{"compound": "W₂Nb", "space_group": "P3̄m1", "system": "(101̄0)-oriented surface, slab thickness = 11.7 Å", "method": "PBEsol", "work function Φ [eV]": 4.28}
{"compound": "Zr2InAl", "space_group": "I-4m2", "system": "(100) surface, 10.4 Å film", "method": "r2SCAN+D3(BJ)-ATM", "work function Φ [eV]": 3.85}
{"compound": "AlRu₂W", "space_group": "Fm3̄m", "system": "(110)-oriented surface, slab thickness = 4.3 Å", "method": "BLYP", "work function Φ [eV]": 4.18}
{"compound": "WTa₂TiN₄", "space_group": "P3m1", "system": "(112̄0)-oriented surface, slab thickness = 7.2 Å", "method": "r2SCAN+D3(BJ)+SOC", "work function Φ [eV]": 4.48}
{"compound": "In₂NiPd", "space_group": "Fm3̄m", "system": "(110)-oriented surface, slab thickness = 6.8 Å", "method": "HSE06", "work function Φ [eV]": 4.45}
{"compound": "Mg2LaAs2", "system": "(10-11) film, about 10 Å thick (on the ordered crystal's own axes), with Bi for the outermost As", "method": "r2SCAN", "work function Φ [eV]": 4.44}
{"compound": "TaMoTiC₃", "space_group": "C2/m", "system": "(010)-oriented surface, slab thickness = 13.9 Å", "method": "MS-PBEl", "work function Φ [eV]": 3.88}
{"compound": "Zr2Pd2Au", "space_group": "Cmcm", "system": "(001) surface, 9.7 Å film", "method": "BEEF-vdW", "work function Φ [eV]": 4.18}
{"compound": "Ga₅Mn₂", "system": "thin (100)-oriented layer, approximately 9 Å thick", "method": "HSE06", "remark": "doubtful", "work function Φ [eV]": 4.06}
{"compound": "InNi₂Sc₂", "system": "thin (100)-oriented layer, around 7 Å in thickness, indices relative to the ordered structure's axes", "method": "vdW-DF2", "work function Φ [eV]": 3.09}
{"compound": "Sn₂Pd₈Pt", "system": "thin (001)-oriented layer, thickness t ≈ 12 Å (ordered-cell indices), Au substitution at the outermost Pd sites", "method": "HSE12s", "work function Φ [eV]": 4.69}
{"compound": "PdNi", "system": "(11-20) film, about 8 Å thick, with Ru for the outermost Pd", "method": "GAM", "remark": "doubtful", "work function Φ [eV]": 4.24}
{"compound": "NiIrCaP₂", "space_group": "I4̄m2", "system": "(100)-oriented surface, slab thickness = 9.9 Å", "method": "HSE06", "work function Φ [eV]": 3.99}
{"compound": "Ir₂Sc₃Mg", "system": "thin (110)-oriented layer, thickness t ≈ 9 Å (ordered-cell indices), Pt substitution at the outermost Ir sites", "method": "LDA", "work function Φ [eV]": 3.24}
{"compound": "Rh₃Ru", "space_group": "P6₃/mmc", "system": "(0001)-oriented surface, slab thickness = 8.6 Å", "method": "GAM", "work function Φ [eV]": 4.99}
{"compound": "VSb₃Se₈", "space_group": "R3̄m", "system": "nanosheet, number of layers: 2", "method": "HSE06+D3(BJ)", "work function Φ [eV]": 5.59}
{"compound": "TiAgAl2", "space_group": "I-4m2", "system": "(100) surface, 9.7 Å film", "method": "WC", "work function Φ [eV]": 4.18}
{"compound": "SnNiSc", "space_group": "Pnma", "system": "(100)-oriented surface, slab thickness = 9.9 Å", "method": "GAM", "work function Φ [eV]": 4.11}
{"compound": "Nb5WMn4", "space_group": "P4/mmm", "system": "(101) surface, 12.0 Å film", "method": "HSE06", "work function Φ [eV]": 4.08}
{"compound": "NiTa₄P", "space_group": "P4/mcc", "system": "(101)-oriented surface, slab thickness = 3.8 Å", "method": "r2SCAN+rVV10", "work function Φ [eV]": 4.13}
{"compound": "Rh₂FeGe", "space_group": "I4/mmm", "system": "(100)-oriented surface, slab thickness = 4.0 Å", "method": "HSE06", "work function Φ [eV]": 4.44}
{"compound": "AlHf₂N", "space_group": "R3̄m", "system": "(112̄0)-oriented surface, slab thickness = 7.9 Å", "method": "PBEsol", "work function Φ [eV]": 3.47}
{"compound": "Fe₂Ti₄As₃", "space_group": "Amm2", "system": "(010)-oriented surface, slab thickness = 16.6 Å", "method": "PBEsol", "work function Φ [eV]": 3.99}
{"compound": "Al₇Ga₂W₂", "system": "thin (010)-oriented layer, thickness t ≈ 12 Å (ordered-cell indices), In substitution at the outermost Ga sites", "method": "BEEF-vdW", "work function Φ [eV]": 4.48}
{"compound": "Ga₂Pd₄ScMg", "space_group": "R3̄m", "system": "(101̄0)-oriented surface, slab thickness = 6.4 Å", "method": "HSE06", "work function Φ [eV]": 3.78}
{"compound": "In₂IrSr", "system": "thin (001)-oriented layer, thickness ≈ 8 Å, Al substituted for the outermost In", "method": "r2SCAN", "remark": "doubtful", "work function Φ [eV]": 3.75}
{"compound": "CuSrO₂", "system": "thin (100)-oriented layer, approximately 9 Å thick", "method": "HSE06", "work function Φ [eV]": 2.66}
{"compound": "LaAlGe (lanthanum aluminum germanide)", "system": "thin (110)-oriented layer, thickness ≈ 8 Å, Zn substituted for the outermost Al", "method": "vdW-DF-cx", "work function Φ [eV]": 3.01}
{"compound": "In₂Sc₃Te₆", "space_group": "C2/m", "system": "(110)-oriented surface, slab thickness = 5.9 Å", "method": "r2SCAN", "work function Φ [eV]": 4.80}
{"compound": "CuAu₅", "space_group": "Cmmm", "system": "(100)-oriented surface, slab thickness = 9.8 Å", "method": "PBEsol", "work function Φ [eV]": 5.04}
{"compound": "Pd₂V", "space_group": "Immm", "system": "(100)-oriented surface, slab thickness = 12.1 Å", "method": "r2SCAN", "work function Φ [eV]": 4.31}
{"compound": "SrRuSi3", "space_group": "I4mm", "system": "(100) surface, 8.4 Å film", "method": "r2SCAN", "work function Φ [eV]": 3.56}